DFT results

Rb(NH3)2Br (C2/c) / r²SCAN+rVV10 / ⟨q_Bader⟩(Rb): 0.86 e / ⟨q_Bader⟩(N): -1.18 e / ⟨q_Bader⟩(H): 0.38 e / ⟨q_Bader⟩(Br): -0.78 e